Crystal; Symmetry; System; Theory; Remark; CBM depth below vacuum [eV]
ZrBrCl; P2_1/m, monoclinic; free-standing 2D crystal, layer number N = 1; mBEEF; -; 4.18
YSc2InN4; Imma, orthorhombic; (110)-oriented surface, 9.2 Å thick; r²SCAN; -; 2.26
NaSnBr3; Cmc2_1, orthorhombic; free-standing 2D crystal, 2 ML; HISS; -; 3.77
Fr2PtI6; -; (111)-oriented film, with a thickness of about 13 Å, orientation given in the ordered crystal's own axes; mBEEF; -; 4.69
Mg5ZnO6; P-4m2, tetragonal; (110)-oriented surface, 7.9 Å thick; HLE16; -; 2.61
PbZrO3; P2_1/c, monoclinic; (010)-oriented surface, 11.1 Å thick; PBEsol; -; 2.24
BaZnP; C2/m, monoclinic; (100)-oriented surface, 11.4 Å thick; HSE06; doubtful: this k-mesh is coarse for a metal; 2.74
BaC2; C2/c, monoclinic; (010)-oriented surface, 9.4 Å thick; r²SCAN; -; 1.86
wurtzite InBi; -; (11-20)-oriented surface, 9.5 Å thick; WC; -; 3.71
ordered Mg0.5Hg0.25Zn0.25S; P3m1, trigonal; (11-20)-oriented surface, 4.0 Å thick; PBEsol; -; 3.64
WMo2Se4Te2; Cm, monoclinic; free-standing 2D crystal, 2 ML; r²SCAN; doubtful; 4.59
MgAl2Se4; R-3m, rhombohedral; free-standing 2D crystal, layer number N = 1; rVV10; -; 3.99